| Formula | System | Theory | Remark | Result |
|---|---|---|---|---|
| gas-phase dissociative electron attachment e⁻ + GaF3(NHMe2) → GaF3⁻ + HNMe2 | - | PBE0-D3(BJ)//ωB97X-D3(BJ) | not checked against measurements | thermodynamic energy threshold E_thr at 0 K -0.07 eV |
| SiH3CH3 adsorbate on PtSi(011) with Si termination, indexed with axes b < a < c | - | RPBE//rev-vdW-DF2 | the same calculation in rev-vdW-DF2 missed its lab check | E_ads (negative if bound) 0.17 eV; formation energy referenced to gas-phase CH4, SiH4 and H2 0.49 eV |
| gaseous trimethylaluminium dimer (Al2Me6) | Al atom (bonded to 4 C; one of 2 alike), free molecule | PBEsol ΔSCF on r2SCAN+rVV10 geometries | its lab check passed, but lacked some of these elements | Al 2p3/2 core-level shift with respect to Al bound to 3 Cl atoms in gaseous AlCl3 -3.56 eV |
| a-Si3N4 with 4.3 NH2/nm² and 4.3 NH/nm² | tetrakis(dimethylamido)molybdenum adsorbed on a full inhibitor layer of acetic acid (bound by AcOH + NH2* → C2H3O2* + NH3; 4.3 per nm²), supercell area of 1.16 nm² | r2SCAN+rVV10 | one patch of a glass that a learned potential made; the slab has a lower form | nearest-neighbor distance from the molecule's H to inhibitor O 2.46 Å; z(Mo, precursor) − z(top heavy atom, undisturbed layer) 2.4 Å; net Bader charge of the adsorbed molecule 0.02 e |
| adsorbed CO on clean RuAl(110) | adsorbed as the whole molecule, 1.00 per square nanometre | RPBE | - | shortest bond from adsorbate C to surface Ru 1.89 Å |
| Σ89 (13 3 0)[001] symmetric tilt grain boundary in bcc W | - | r2SCAN meta-GGA | this method missed its lab check | grain boundary energy 2.684 J/m^2; V_xs/A 0.30 Å |
| GaAs (space group F-43m) doped with Te to 1.4×10²¹ cm⁻³ (6.25% substitution of As) | periodically repeated neutral dopants, lattice constants fixed at the undoped r2SCAN values, no SOC | HSE06 on r2SCAN geometries | this method missed its lab check; the sampled k-points may miss some valleys | upward shift of the absorption onset energy (pristine host, same electron density, uniform neutralising background) 0.875 eV; electron optical effective mass (undoped host, same electron concentration, jellium background) 0.233 m_0; intraband plasma frequency of the pure host at equal electron doping with a homogeneous neutralizing background 2.85 eV |
| gaseous TiBr⁺ | triplet, cation of: titanium monobromide | ωB97X-D3(BJ) | - | energy of zero-point vibrations 0.024 eV; harmonic vibrational wavenumber 382 cm^-1 |